Calculated properties

Pd$_3$PtPb$_4$ in Pm (fixed Pd$_3$PtSn$_4$ cell) was studied in PBEsol (remark: without LO-TO splitting), where its ω$_{max}$(Γ) equals 184 cm⁻¹.
Within PBEsol, ordered Sc$_{0.6}$Al$_{0.4}$N in I4/mmm is found to have a bulk modulus K of 221 GPa.
Al5AsSb4 in R3m (+2% uniaxial strain along [1-100]) was studied in r2SCAN, where its elastic strain energy equals 3.091 meV per atom and its uniaxial stress (tension positive) equals 1.766 GPa.
Within LDA, CuYTe2 in I-42d (on the lattice of CuInTe2) is found to have a calculated minimum direct energy gap of 1.201 eV.
Within evGW0@r2SCAN, Pb$_6$HfO$_8$ in Fm$\bar{3}$m is found to have a calculated bandgap of 0.20 eV.
Within optPBE-vdW, gamma-CsPbI3 in Pnma is found to have a calculated minimum direct energy gap of 2.564 eV.
elemental ruthenium (+3% strain applied along the [0001] axis) was studied in EAM (force field) (remark: without LO-TO splitting), where its ω$_{max}$(Γ) equals 349 cm⁻¹.
Within GAM, ZrPd$_2$Au in Fmmm is found to have a cell volume per atom of 17.5 Å³/atom.
Ta2O5 in Cmmm (+1.8% shear strain between [100] and [010]) was studied in r2SCAN, where its min. optical phonon freq. at Γ (imag. as negative) equals -31.84 cm⁻¹.
Within HSE06+BSE, MgGeZn$_2$O$_4$ in Pmm2 is found to have a RI at 589 nm (incl. excitons) of 2.445.
Within PET-OMAD-S+D3(BJ) (machine-learned potential), Sn$_3$S$_5$Se in P31m (+0.75% (0001) biaxial strain) is found to have a cell volume per atom of 21.6 Å³/atom.
Within PBEsol, ordered Hg$_{0.5}$Zn$_{0.5}$S$_{0.5}$Se$_{0.5}$ in Pmm2 (remark: without LO-TO splitting) is found to have an ω$_{max}$(Γ) of 271 cm⁻¹.